crystal, space group, case, theory, result
Pt₂CoNiAl₆, No. 6, +3% equibiaxial strain in (001), WC, theoretical bandgap 0.00 eV
InGa₃Al₄P₈, No. 160, -, MACE-MPA-0+D3(BJ) (machine-learned potential), bulk modulus K 89 GPa